At the AM05 level, Cs$_{2}$AgTlF$_{6}$ (Fm$\bar{3}$m, #225) shows a calculated band gap of 0.7 eV.
According to HSE06, LuSc$_{2}$S$_{3}$ (P$\bar{3}$m1, #164) has a calculated band gap of 0.0 eV.
At the HSE06 level, AlPOTeSe$_{2}$ (P1, #1) shows a calculated band gap of 2.3 eV.
At the HSE06 level, NbMoSi4 (C2/m) (at 3 GPa) shows a calculated band gap of 0.0 eV.
According to LDA, HfNbC$_{2}$ (R$\bar{3}$m, #166) (+3% biaxial strain parallel to (11$\bar{2}$0), zero out-of-plane strain) has a calculated band gap of 0.0 eV.
As measured, unstrained ZnO (P63mc) has a band gap of 3.35 eV (300 K). According to TASK, rock-salt ZnO (Fm-3m) (-1% uniaxial strain along [001]) has a calculated band gap of 2.4 eV.
According to MGGAC, ThCr2Si2-type GdIr$_{2}$Si$_{2}$ has a calculated band gap of 0.0 eV.
At the LDA level, CdAl$_{4}$P$_{4}$Te (R3m, #160) (remark: doubtful: the gap is so narrow that the bands may be crossed or inverted) shows a calculated band gap of 0.1 eV.
At the PBEsol level, Sc$_{2}$Se$_{2}$S (Immm, #71) shows a calculated band gap of 0.2 eV.
Experiment gives InGaP2 (R3m) a band gap of 1.8 eV (spontaneously ordered sample, approximate value). According to BEEF-vdW, CuPt-ordered InGaP2 (R3m) has a calculated band gap of 0.5 eV.
At the HSE06 level, Ca$_{2}$SF$_{2}$ (P$\bar{3}$m1, #164) (under +3% shear between [0001] and [1$\bar{1}$00]) shows a calculated band gap of 4.7 eV.
According to PBEsol, SrLaCo$_{2}$N$_{2}$ (P$\bar{4}$m2, #115) (lattice fixed to that of SrLaRh$_{2}$N$_{2}$) has a calculated band gap of 0.0 eV.